First-principles data

- ordered Ba0.5Sr0.5Hf0.5Ti0.5O3 in F-43m: TPSS (remark: doubtful: it includes the strain energy of another functional's geometry) alloy formation enthalpy from the Fm-3m parent compounds BaSrTi2O6 and BaSrHf2O6 2.473 meV atom⁻¹
- W2Mo3S3Se7 in Cm, sheet, 2 layers: rVV10 (remark: doubtful) E_vac − E_VBM 5.38 eV